Simulation summary

At the MACE-MPA-0 (machine-learned potential) level, the (110) surface of Ta4NbMo5 (P4/mmm) (4.5 Å film) shows a surface energy of 2.49 J/m².
According to r2SCAN+rVV10, the (111) surface plane of nickel indium carbide (Ni₆In₂C) (Fm3̄m, no. 225) (slab thickness = 13.0 Å) has a surface energy of 1.73 J/m².
At the PET-MAD-S 1.6 (machine-learned potential) level, the (100) surface plane of hafnium copper germanide (Hf₂CuGe₂) (C2/m, no. 12) (slab thickness = 8.9 Å) shows a surface energy of 1.95 J/m².
At the PET-OMat-S (machine-learned potential) level, the (110) surface plane of intermetallic CrIrGa₂ (Fm3̄m, no. 225) (slab thickness = 6.4 Å) shows a surface energy of 1.05 J/m².
At the bond-order (force field) level, the (010) surface plane of cadmium zinc telluride (Cd₂ZnTe₃) (Cc, no. 9) (slab thickness = 6.7 Å) shows a surface energy of 0.63 J/m².
According to SevenNet-l3i5 (machine-learned potential), the (100) surface plane of copper zirconium sulfide (Cu₂ZrS₃) (C2/m, no. 12) (slab thickness = 9.1 Å) has a surface energy of 0.27 J/m².
According to HSE06, the (001) surface plane of intermetallic W₂Mo₁₃ (P1̄, no. 2) (slab thickness = 12.8 Å) (remark: doubtful: it includes the strain energy of another functional's geometry) has a surface energy of 3.79 J/m².
According to HSE06, the (10-10) surface of EuHgPb (P63mc) (17.2 Å film) (remark: doubtful: it includes the strain energy of another functional's geometry) has a surface energy of 0.77 J/m².
According to PBEsol, the (001) surface plane of intermetallic TaNb₂W₈ (C2/m, no. 12) (slab thickness = 6.9 Å) has a surface energy of 3.76 J/m².
According to r2SCAN+rVV10, the (10-10) surface of Hf2Ni4ZnAl (P-3m1) (10.5 Å film) has a surface energy of 2.86 J/m².
According to r²SCAN, the (010) surface plane of strontium palladium oxide (Sr₂PdO₃) (Immm, no. 71) (slab thickness = 8.0 Å) has a surface energy of 1.24 J/m².
At the r2SCAN+SOC level, the (100) surface plane of intermetallic HfPdGa₂ (Pnma, no. 62) (slab thickness = 13.0 Å) (remark: doubtful: it includes the strain energy of another functional's geometry) shows a surface energy of 1.87 J/m².
At the PBEsol level, the (010) surface plane of intermetallic Nb₅Ru₆Pd (Immm, no. 71) (slab thickness = 10.1 Å) shows a surface energy of 2.63 J/m².
At the PBEsol level, the (112̄0) surface plane of VNbCSn (P6̄m2, no. 187) (slab thickness = 7.9 Å) shows a surface energy of 2.25 J/m².
According to SevenNet-0 (machine-learned potential), the (110) surface plane of intermetallic Sc₃Au₂Cu (P4/mmm, no. 123) (slab thickness = 9.4 Å) has a surface energy of 0.88 J/m².
At the MEAM (force field) level, the (110) surface plane of intermetallic VNi (P4/mmm, no. 123) (slab thickness = 5.3 Å) shows a surface energy of 2.12 J/m².
According to HSE06, the (101̄0) surface plane of NiAs-type MgSe (slab thickness = 10.0 Å) has a surface energy of 0.63 J/m².
According to HISS, the (010) surface plane of ytterbium platinum germanide (YbPtGe) (Pnma, no. 62) (slab thickness = 8.7 Å) (remark: doubtful: it includes the strain energy of another functional's geometry) has a surface energy of 1.14 J/m².
According to PBEsol, the (10-10) surface of CmCl3 (P63/m) (6.4 Å film) has a surface energy of 0.13 J/m².
At the HSE06 level, the (100) surface plane of ordered Cd₀.₈Hg₀.₂O (C2/m, no. 12) (slab thickness = 19.3 Å) (remark: doubtful: it includes the strain energy of another functional's geometry) shows a surface energy of 1.33 J/m².
According to HISS, the (110) surface plane of intermetallic LaNiAu₂ (Cmcm, no. 63) (slab thickness = 11.5 Å) (remark: doubtful: it includes the strain energy of another functional's geometry) has a surface energy of 1.20 J/m².
According to MACE-MPA-0 (machine-learned potential), the (110) surface of V2Pt3 (I4/mmm) (3.8 Å film) has a surface energy of 2.24 J/m².
According to PET-MAD-S 1.6 (machine-learned potential), the (110) surface plane of RaPo (Fm3̄m, no. 225) (slab thickness = 12.9 Å) has a surface energy of 0.55 J/m².
According to r²SCAN, the (100) surface plane of strontium palladium antimonide (SrPd₂Sb) (Pnma, no. 62) (slab thickness = 11.6 Å) has a surface energy of 1.00 J/m².